AgCl6CrRb2 (space group Fm-3m, cubic), neutral vacant Ag site, 40-site supercell, all Δμ = 0 relative to the elemental phases by PBEsol => formation energy 0.41 eV
Ca3STe2 (space group P6_3/mmc, hexagonal), neutral antisite Te on the S sublattice, 36-site supercell, all Δμ = 0 relative to the elemental phases by SCAN+rVV10 (remark: doubtful: it includes the strain energy of another functional's geometry) => formation energy 0.93 eV